V4Ru5Pd (space group P4/mmm)
functional: r2SCAN
resistivity times mean free path along worst axis: 41.8 ×10⁻¹⁶ Ω m²
spin polarisation of current: 4 %

orthorhombic LaRh2Sn (space group Pmmn)
functional: r2SCAN
resistivity times mean free path along worst axis: 85.1 ×10⁻¹⁶ Ω m²

tetragonal Ce2NiN2 (space group I4/mmm)
functional: r2SCAN
resistivity times mean free path along worst axis: 51.0 ×10⁻¹⁶ Ω m²

monoclinic Pd3Au2Bi2 (space group C2/m)
functional: r2SCAN
resistivity times mean free path along worst axis: 23.0 ×10⁻¹⁶ Ω m²

tetragonal TaNi2Cu (space group I4/mmm)
functional: r2SCAN
resistivity times mean free path along worst axis: 24.8 ×10⁻¹⁶ Ω m²

orthorhombic Li5Ca7Sn11 (space group Cmcm)
functional: r2SCAN
resistivity times mean free path along worst axis: 439 ×10⁻¹⁶ Ω m²

tetragonal AcAuGa6 (space group P4/mmm)
functional: r2SCAN
resistivity times mean free path along worst axis: 37.5 ×10⁻¹⁶ Ω m²

tetragonal Ba4GaSb4 (space group P42/nmc)
functional: r²SCAN+rVV10
resistivity times mean free path along worst axis: 48.4 ×10⁻¹⁶ Ω m²

Ta6Zn7 (space group R-3m)
functional: r2SCAN
resistivity times mean free path along worst axis: 38.2 ×10⁻¹⁶ Ω m²

tetragonal Ta3W2Ru (space group P4/mmm)
functional: r2SCAN
resistivity times mean free path along worst axis: 15.2 ×10⁻¹⁶ Ω m²

orthorhombic Co3Si4 (space group Pnma)
functional: r2SCAN
resistivity times mean free path along worst axis: 80.8 ×10⁻¹⁶ Ω m²

monoclinic Mg3Ir2Al7 (space group C2/c)
functional: r2SCAN
resistivity times mean free path along worst axis: 33.6 ×10⁻¹⁶ Ω m²

orthorhombic Ba2PdAu3 (space group Pmm2)
functional: r2SCAN
resistivity times mean free path along worst axis: 45.5 ×10⁻¹⁶ Ω m²

tetragonal MgCu15Zn4 (space group P4/mmm)
functional: r2SCAN
resistivity times mean free path along worst axis: 8.14 ×10⁻¹⁶ Ω m²

tetragonal LaSc4Mg5 (space group P4/mmm)
functional: r2SCAN
resistivity times mean free path along worst axis: 27.5 ×10⁻¹⁶ Ω m²
spin polarisation of current: 6 %

monoclinic SrLa8Ir5 (space group C2/m)
functional: r2SCAN
resistivity times mean free path along worst axis: 41.7 ×10⁻¹⁶ Ω m²

tetragonal LaIrPdP2 (space group P4/nmm)
functional: r2SCAN
resistivity times mean free path along worst axis: 45.5 ×10⁻¹⁶ Ω m²

hexagonal La6NiIn2 (space group P-62m)
functional: r2SCAN
resistivity times mean free path along worst axis: 68.1 ×10⁻¹⁶ Ω m²
spin polarisation of current: 9 %

hexagonal SrMo6Te6 (space group P-6)
functional: r²SCAN+rVV10
resistivity times mean free path along worst axis: 703 ×10⁻¹⁶ Ω m²

LaPtAgAl5 (space group Imm2)
functional: r2SCAN
resistivity times mean free path along worst axis: 21.8 ×10⁻¹⁶ Ω m²

orthorhombic CaCu2In5 (space group Immm)
functional: r2SCAN
resistivity times mean free path along worst axis: 22.8 ×10⁻¹⁶ Ω m²

Co2WAl (space group P4/mmm)
functional: r2SCAN
resistivity times mean free path along worst axis: 18.6 ×10⁻¹⁶ Ω m²

monoclinic Pd13In5 (space group C2/m)
functional: r2SCAN
resistivity times mean free path along worst axis: 27.3 ×10⁻¹⁶ Ω m²

monoclinic Li4(O2)3 (space group Cc)
functional: r2SCAN
resistivity times mean free path along worst axis: 220 ×10⁻¹⁶ Ω m²
spin polarisation of current: -100 %

tetragonal Ti4Ru5Ge (space group P4/mmm)
functional: r2SCAN
resistivity times mean free path along worst axis: 301 ×10⁻¹⁶ Ω m²

tetragonal CaAg2Si2 (space group P4/nmm)
functional: r2SCAN
resistivity times mean free path along worst axis: 16.9 ×10⁻¹⁶ Ω m²

Ca5Au2 (space group C2/c)
functional: r2SCAN
resistivity times mean free path along worst axis: 24.5 ×10⁻¹⁶ Ω m²

tetragonal ZnGaSn2 (space group P4/mmm)
functional: r2SCAN
resistivity times mean free path along worst axis: 7.56 ×10⁻¹⁶ Ω m²

Cs6Ag2O (space group P63mc)
functional: r2SCAN
resistivity times mean free path along worst axis: 81.9 ×10⁻¹⁶ Ω m²

hexagonal calcium zirconium selenide (CaZrSe3) (space group P63/mmc)
functional: r²SCAN+rVV10
resistivity times mean free path along worst axis: 272 ×10⁻¹⁶ Ω m²

MoPt6Cu (space group P4/mmm)
functional: r2SCAN
resistivity times mean free path along worst axis: 27.1 ×10⁻¹⁶ Ω m²

tetragonal HfTa2Fe3 (space group P4/mmm)
functional: r2SCAN
resistivity times mean free path along worst axis: 21.9 ×10⁻¹⁶ Ω m²
spin polarisation of current: 16 %